Simulation summary

Within r²SCAN, a hexagonal Al1 Bi2 Rh3(213̄1) slab (space group P6̄2m) is found to have a surface energy per unit area of 0.78 J m⁻². Within r2SCAN+rVV10, trigonal Bi1 Rh3 S6 (space group P3̄1c) (temperature: 300) is found to have a lattice thermal conductivity along [001] at 300 K obtained by solving the BTE with r2SCAN force constants of 2.75 W/m·K. Experiment gives In2S3 (I41/amd) a density of 4.63 g/cm³ and a cohesive energy of 3.45 eV per atom (heats of formation). trigonal diindium trisulfide (In₂S₃) (space group P3₁12) was studied in r²SCAN, where its density equals 4.67 g/cm^3, its ΔE vs. competing phases equals 34 meV per atom and its cohesive energy per atom equals 3.47 eV per atom. alpha-lithium aluminium oxide (space group R3̄m) was studied in DD-RSH-CAM, where its theoretical band-gap energy equals 10.63 eV. CuAsTeSe (space group Pnma) (temperature: 600, bands: hse06, carriers: holes, doping: 19) was studied in AMSET without the carriers' screening of phonons (r2SCAN's bands fitted to HSE06's, with spin-orbit coupling), where its Seebeck coefficient calculated with AMSET at 600 K and a hole concentration of 10¹⁹ cm⁻³ equals 438 μV/K, its AMSET-calculated p-type power factor maximized over carrier concentration at 600 K equals 25.2 μW/(cm K²), its peak thermoelectric power factor (PF) for holes along the most favorable axis calculated with AMSET at 600 K equals 42.7 μW/(cm K²), its thermoelectric power factor (PF) anisotropy ratio, best/worst axis, with hole doping optimized for the best axis (AMSET, T = 600 K) equals 4.0 and its figure of merit zT at 600 K and optimal hole doping, using an assumed value of κl equals 0.97. Ge3SiH4 (space group P3m1) was studied in HSE, where its theoretical direct gap Eg^dir equals 2.10 eV. Within HSE, rhombohedral Na1 O3 Te1 (space group R3) is found to have a theoretical direct gap Eg^dir of 2.49 eV. Within r2SCAN+rVV10, cubic As1 K2 Te3 Tl1 (space group P2₁3) is found to have an enthalpy of formation of -0.66 eV per atom.